Simulation summary

Formula  Symmetry  Method  Result  lab value
TiTa3C2N2  R-3m  r²SCAN  bulk modulus K 326 GPa  -
Pd3Ca7O12  C2, No. 5  r²SCAN  atomic volume 12.6 A^3/atom  -
SnS2  R-3m, No. 166  HSE06+D3  calculated Eg^dir 2.53 eV; density 4.64 g cm⁻³; energy relative to the most stable decomposition products -80 meV/atom  SnS2 (CdI2 type (C6), P-3m1): smallest direct gap 2.88 eV (direct transition, optical absorption); SnS2 (P-3m1): density 4.5 g/cm³ (288 to 298 K)
FePdP  P-62m  r²SCAN  net magnetization 0.00 μB/atom  -